First-principles data

compound & case & theory & remark & XPS chemical shift of Al 2p3/2 from the substrate component [eV] \\
\hline
bare, unpassivated (0001) surface of the α polymorph of Al$_{2}$O$_{3}$ & surface Al atom (bonded to 3 O, and to F of the adsorbate; 0.7 Å above the adsorbate-free surface's top heavy atom) beside reacted CF2 (split into CF (on Al and O) and F (on Al)), coverage 0.73 per nm² & HSE06 ΔSCF on r²SCAN+rVV10 geometries & its lab check passed, but had no case like this; other products may be lower & 0.45 \\
bare RuAl(110) & surface Al atom (bonded to 6 Ru and 4 Al, and to Cl of the adsorbate; level with the adsorbate-free surface's top heavy atom) beside reacted SiH3Cl (split into SiH (on Ru), 2 × H (on Ru) and Cl (on Al and Ru)), coverage 1.00 per nm² & PBEsol ΔSCF on r²SCAN+rVV10 geometries & its lab check passed, but had no case like this; other products may be lower & 0.97 \\
bare AlN(10-10) & Al atom (in C2H6Al; bonded to 2 C, and to 2 N of the surface) of reacted AlMe3 (split into C2H6Al (on Al and N) and CH3 (on Al)), coverage 1.08 per nm² & HSE06 ΔSCF on r²SCAN+rVV10 geometries & its lab check passed, but had no case like this; other products may be lower & 1.09 \\